| compound | system | functional | remark | result |
|---|---|---|---|---|
| the aqueous cleavage of the Si-O bond of Si(OH)3-OB(OH)3⁻ (a cluster model of borosilicate glass) by HF | 3 further explicit waters, etchant at 1 mol/L, associative path | r²SCAN-D4/SMD//B3LYP-D4 | this method missed its lab check; the change with temperature is unreliable | base-10 logarithm of the per-bond Eyring rate in s⁻¹ at 80 °C and an etchant concentration of 1 mol L⁻¹ 4.2 |
| SiO₂(101) (α-cristobalite, single SiOH: 4.9 nm⁻²) | C atom (bonded to H, O and 2 C; one of 3 alike) of intact adsorbed Al(OiPr)3, coverage 0.61 × 10¹⁴ cm⁻² | r²SCAN+rVV10 | - | length of the C–H bond 1.10 Å; length of the C–O bond 1.41 Å; r(C-C) 1.52 Å; vertical offset Δz from the highest non-H atom of the pre-adsorption surface 3.1 Å |